Calculated properties

Y4Ni3C5 (111) in C2/m, no. 12 (spin-unpolarized) was studied in r²SCAN, where its electron work function equals 2.80 eV.